Calculated properties

Crystal; Case; Theory; Remark; Reaction energy of formation from gaseous CH4 and gaseous H2 [eV]; ΔΔE_ads vs. clean surface (positive = weaker binding) [eV]
Cp adsorbed on Rh(111) precovered with 4.0 CO per nm²; 1.01 nm² cell; optB88-vdW//rev-vdW-DF2; the same calculation in rev-vdW-DF2 missed its lab check on clean surfaces; 3.38; -0.32